Calculated properties

Calculations on Al$_6$CuRu$_2$ (C2/c) (-1% uniaxial strain along [010]) with r²SCAN yield a calculated band gap of 0.00 eV.
Calculations on CaYAu2Ga4 (Amm2) with MS0 yield a calculated band gap of 0.00 eV.
Calculations on Ca3NiMnO6 (R-3c) with PBEsol+U (remark: not the ground state) yield a calculated band gap of 2.52 eV.
With DD-r2SCANH, we obtain for Na4SrAs2 (R-3m) a calculated band gap of 1.38 eV.